First-principles data

Task: estimate the HSE06 band edges on the r2SCAN+rVV10 line-up result for (111)-oriented polar orthorhombic Hf0.5Zr0.5O2 (space group Pca2_1) between short-circuited (0001)-oriented ruthenium electrodes (6 cation monolayers, chemically ordered, hcp Ru epitaxially strained to the film, sharp interfaces, monodomain, P referenced to Fm-3m fluorite, 1/2 ML N added at the top interface (1 ML = one per outermost cation), P pointing down) (remark: this method missed its lab check).
Answer: electron Schottky barrier height with polarization pointing away from the interface 2.54 eV, Φ_n (P pointing toward the interface) 2.46 eV, hole barrier Φ_h at the interface with negative bound polarization charge 3.20 eV and hole Schottky barrier height with polarization pointing toward the interface 3.28 eV